Task: estimate the DD-PBE0 on HSE06 geometries result for vanadium (V, which isn't a vacancy) on Si's site next to a vacancy of Si in 4H-SiC (P63mc) (4H polytype, charge -1, spin 1, on the hexagonal site of Si and the quasi-cubic site of Si, about Cs symmetry, nucleus: Si with 4 C at 1.83 to 1.90 Å, 3.7 Å from the atom with the most spin, mean of 2 alike).
Answer: net spin on the atom (in its Voronoi cell) 0.004 electrons

Task: estimate the r2SCAN result for an O atom (bonded to 1 In, 1 Ga and 1 Zn; 3.78 Å from the defect) at an O vacancy (charge 0; the missing O was bonded to 1 In, 1 Ga and 1 Zn; nearest metals Zn at 1.6 Å, Ga at 1.6 Å, In at 2.2 Å, Ga at 3.2 Å and Ga at 3.7 Å) in In-Ga-Zn oxide (amorphous, 3:2:1 metal atomic ratio) (remark: such values missed their lab check; a learned potential made the glass).
Answer: quadrupole coupling C_Q of ¹⁷O 4.83 MHz and field-gradient asymmetry η 0.67

Q: What does rev-vdW-DF2//r2SCAN+rVV10 give for the ligand transfer F* + SiHCl(CH3)2 → H* + SiFCl(CH3)2, which hands H to a top Zr atom (originally bonded to 6 F) on β-ZrF4 (100) surface (simulation cell with a 1.54 nm² cross-section parallel to the surface) (remark: r2SCAN+rVV10 missed its lab check on barriers; a lower path may exist)?
A: The activation barrier (from the adsorbed state) is 0.89 eV, the transition-state energy (relative to the separated reactants) is 0.37 eV, the reverse barrier (from the adsorbed products) is 0.25 eV and the overall barrier (largest rise from any state to a later one, desorption included) is 1.58 eV.

Q: What does LDA give for an antiparallel bilayer of Bi2Se3 midway between AbCaB CbAcB and AbCaB AcBaC stacking (site letters run upward through the stack, cations lowercase and anions uppercase) (remark: not checked against measurements)?
A: The energy relative to AbCaB CbAcB stacking is 34.75 meV per unit cell and the interlayer spacing between the facing atomic planes is 2.709 Å.

Q: What does HSE06 give for N on O's site next to W on Hf's site in HfZrO4 (Pc) (polar orthorhombic phase, Hf and Zr in alternate (001) planes, charge -1, spin 1, on the O site with 2 Hf and 2 Zr at a mean 2.19 Å, about C1 symmetry, nucleus: W with 1 N at 2.05 Å and 6 O at 2.06 to 2.30 Å, part of the defect and with the most spin) (remark: transition-metal guests' couplings missed their lab check; the orbital term is left out, and may be large; the isotropic part lacks core polarization; in a test radical the isotropic part was over 25% off the all-electron value)?
A: The axial ¹⁸³W hyperfine coupling b (A∥ = a + 2b) is 8.73 MHz.

Q: What does PBE0-D3(BJ)//ωB97X-D3(BJ) give for the gas-phase ion-pair formation e⁻ + SiCl3(iPr-amd) → SiCl3⁻ + iPr-amd⁺ (rearranged) + e⁻ (iPr-amd: N,N'-diisopropylacetamidinato) (remark: not checked against measurements)?
A: The thermochemical threshold energy at 0 K is 6.92 eV.

Q: What does RPBE//rev-vdW-DF2 give for CH2OH on C6H6/Mo(321) at a precoverage of 1.2 C6H6/nm² (1.67 nm² of surface per periodic cell) (remark: the same calculation in rev-vdW-DF2 missed its lab check on clean surfaces; the clean surface's cell may differ in width)?
A: The change in adsorption energy from the clean surface (positive if weaker) is 0.13 eV.

Q: What does HSE06 (partly with r2SCAN force constants) + T-matrix and Boltzmann transport give for Sb at the Zn position in rhombohedral GaInZnO4 (R3m) (ordered host, 1×10²⁰ defects per cm³ in charge state +1, excluding free-carrier scattering) (remark: the same calculation in r2SCAN missed its lab check on dopants that give free carriers; the defect's scattering is probably a little low; the real, disordered material conducts heat much less well)?
A: The mean phonon-defect scattering rate from the force-constant change alone (0.5 THz) is 0.84 ns⁻¹ and the mean phonon-defect scattering rate from the force-constant change alone (1 THz) is 24 ns⁻¹.

Task: estimate the rev-vdW-DF2//r2SCAN+rVV10 result for a rearranged form of bare monoclinic HfO2(001), after adsorbing 11.4 HBr per nm² (1.05 nm² cell) (remark: a rebuilt layer, which a real surface needn't reach).
Answer: shift of the vacuum level from the unmodified surface (against the potential deep in the slab) 0.28 eV

Task: estimate the r2SCAN on HSE06 geometries result for vanadium at the Zr position in monoclinic ZrO2 (P2_1/c) (charge +2, spin 1/2, about C1 symmetry, nucleus: V with 6 O at 1.71 to 2.35 Å, part of the defect, 2.86 Å from the atom with the most spin) (remark: not checked against measurements; a lower, rearranged state exists).
Answer: quadrupole coupling eQVzz/h of ⁵¹V -4.24 MHz

Task: estimate the ωB97M-V/SMD//B3LYP-D4 with no outer waters result for the uncharged aqueous species [Ce(H3SiO4)2(OH)(H2O)4] (distorted capped trigonal prismatic, doublet, ligand bound by 2 O, protonated at O ×6; ligand, in any protonation state: silicate).
Answer: lowest Wiberg bond order from Ce to the ligand's O 0.60, highest Wiberg bond order from Ce to the ligand's O 0.62, Wiberg bond order from Ce to hydroxide 0.62, lowest Wiberg bond order from Ce to water 0.23 and highest Wiberg bond order from Ce to water 0.25

Task: estimate the ωB97M-V/C-PCM//B3LYP-D4 result for the aqueous In(OH)2(H2O)-OIn(OH)2(H2O) + H2O2 reaction (In–O cleaved, etchant O–O bond preserved, In2O3 cluster model) (explicit solvation by 3 further H2O, 1 mol dm⁻³ etchant, mechanism in which the metal first coordinates the new ligand) (remark: this method missed its lab check; the metal has fewer neighbors than in many solids, so may react far more easily than its film; the metal may hold too few waters; ωB97M-V's barriers on metals are below measured ones; forms with a further bridge, which can be much lower, were left out).
Answer: Gibbs energy barrier at 25 °C (largest rise from the reactants or any minimum reached first) 40.7 kJ/mol and log10 of the Eyring rate per bond in s⁻¹ (25 °C, 1 mol/L of etchant) 5.7